{"compound": "Nb2Sn3 (0 0 1)", "space_group": "Cmce", "system": "7.1 Å film", "method": "DFT-PBEsol", "WF [eV]": 4.3}
{"compound": "BaSr3Cu2 (1 1 0)", "space_group": "C2/m", "system": "8.3 Å film", "method": "DFT-PBEsol", "WF [eV]": 2.6}
{"compound": "W2Ga2Al7 (0 1 0)", "space_group": "C2/m", "system": "4.1 Å film", "method": "HISS+SOC", "WF [eV]": 3.9}
{"compound": "Sc2Pt4AlGe", "space_group": "Amm2", "system": "(010) surface, 3.5 Å film", "method": "r2SCAN+SOC", "WF [eV]": 3.2}
{"compound": "Mo4Cr3 (1 0 0)", "space_group": "I4/mmm", "system": "7.5 Å film", "method": "DFT (LDA)", "WF [eV]": 4.3}
{"compound": "Sc2RuCo", "space_group": "P4/mmm", "system": "(110) surface, 6.6 Å film", "method": "DFT-r2SCAN", "WF [eV]": 4.2}
{"compound": "Sc4FeCo3 (1 0 0)", "space_group": "I4/mmm", "system": "8.7 Å film", "method": "r2SCAN+rVV10", "WF [eV]": 4.2}
{"compound": "MgSc2O (11-20)", "space_group": "R3m", "system": "9.6 Å film", "method": "DFT-HSE06", "WF [eV]": 3.2}
{"compound": "La2Au4Ag3 (0 0 1)", "space_group": "Fmmm", "system": "7.2 Å film", "method": "r2SCAN+SOC", "WF [eV]": 3.7}
{"compound": "WNi2", "system": "(110) film, about 11 Å thick ({111} on the underlying cubic axes), with Pd for the outermost Ni", "method": "DFT-r2SCAN", "WF [eV]": 5.3}
{"compound": "Ti5O2 (0 0 1)", "space_group": "C2/c", "system": "13.4 Å film", "method": "DFT-HSE06", "WF [eV]": 2.9}
{"compound": "ScNi2Sb (10-10)", "space_group": "P6_3/mmc", "system": "10.9 Å film", "method": "DFT (LDA)", "WF [eV]": 3.7}
{"compound": "ScPt3Al2", "space_group": "P63/mmc", "system": "(10-10) surface, 11.1 Å film", "method": "DFT-r2SCAN", "WF [eV]": 4.4}
{"compound": "Y3Ru2Ge4 (0 1 0)", "space_group": "C2/m", "system": "4.3 Å film", "method": "DFT-r2SCAN", "WF [eV]": 4.0}
{"compound": "FePt2Ni6", "space_group": "C2/m", "system": "(100) surface, 7.7 Å film", "method": "optPBE-vdW", "WF [eV]": 4.9}
{"compound": "Co2PdNi2 (1 1 0)", "space_group": "I4/mmm", "system": "5.4 Å film", "method": "DFT-PBEsol", "WF [eV]": 4.9}
{"compound": "HgSb2 (1 1 0)", "space_group": "I4_1/amd", "system": "6.2 Å film", "method": "rMS-RPBEl", "WF [eV]": 4.3}
{"compound": "MoPAs", "space_group": "Cmc21", "system": "(010) surface, 22.9 Å film", "method": "DFT (LDA)", "WF [eV]": 5.0}
{"compound": "LaPd2Ga (11-20)", "space_group": "R-3m", "system": "6.6 Å film", "method": "r2SCAN+SOC", "WF [eV]": 3.5}
{"compound": "V2W5", "system": "film, in (001) orientation,, about 14 Å thick ({310} on the underlying cubic axes)", "method": "WC", "WF [eV]": 3.4}
{"compound": "IrGeSe", "system": "film, in (001) orientation,, about 14 Å thick (on the ordered crystal's own axes), with Te for the outermost Se", "method": "DFT (LDA)", "WF [eV]": 4.8}
{"compound": "BaNiGe2", "space_group": "R-3m", "system": "(11-20) surface, 8.1 Å film", "method": "DFT-HSE06", "WF [eV]": 3.1}
{"compound": "Au6Ag5Sn (0 1 0)", "space_group": "C2/m", "system": "13.1 Å film", "method": "DFT-HSE06", "WF [eV]": 4.4}
{"compound": "Ta2Nb2C3", "system": "film, in (11-20) orientation,, about 8 Å thick (on the ordered crystal's own axes), with W for the outermost Ta", "method": "DFT-PBEsol", "WF [eV]": 4.1}
{"compound": "Fe (0001)", "space_group": "R-3m", "system": "13.5 Å film", "method": "DFT (LDA)", "WF [eV]": 5.5, "experiment": "Fe (α, Im-3m): work function = 4.5 eV (thermionic)"}
{"compound": "Cs2VF4", "space_group": "I4/mmm", "system": "(100) surface, 8.5 Å film", "method": "DFT-PBEsol", "remark": "not the ground state", "WF [eV]": 1.1}
{"compound": "Pd5Au (0 1 0)", "space_group": "C2/m", "system": "4.1 Å film", "method": "optB88-vdW", "WF [eV]": 4.8}
{"compound": "ScTiP (0 0 1)", "space_group": "P4/nmm", "system": "14.1 Å film", "method": "v2-sregTM", "WF [eV]": 2.6}
{"compound": "Ti2Co2Pd (1 0 0)", "space_group": "P4/mbm", "system": "10.1 Å film", "method": "r2SCAN+rVV10", "WF [eV]": 4.1}
{"compound": "CoNbGe2 (1 0 0)", "space_group": "P4/nmm", "system": "5.5 Å film", "method": "DFT-PBEsol", "WF [eV]": 4.6}
{"compound": "ScPt2In", "system": "(110) film, about 9 Å thick, with Ga for the outermost In", "method": "DFT-PBEsol", "WF [eV]": 4.2}
{"compound": "Mg4Ag3", "space_group": "I4/mmm", "system": "(100) surface, 6.6 Å film", "method": "DFT-r2SCAN", "WF [eV]": 3.4}